Computed values

Compound  System  Functional  Remark  Surface excess stress per side of the slab, parallel to the 6.46 Å cell axis (negative if compressive) [N/m]  Excess in-plane normal force per unit width per face perpendicular to the 6.46 Å cell edge (positive in tension) [N/m]  Unsigned excess shear stress τ per film face along the cell's 6.46 Å side [N/m]
a free-standing (0001) film of 6 cation layers cut from wurtzite (P63mc) ZnO  2×2 cell, with 3 × (OH⁻ added on the positive face and H⁺ added on the negative face) per 36 Å² cell  r2SCAN+rVV10  not checked against measurements; includes the effect of the field from its faces' net charge  2.83  2.83  0.00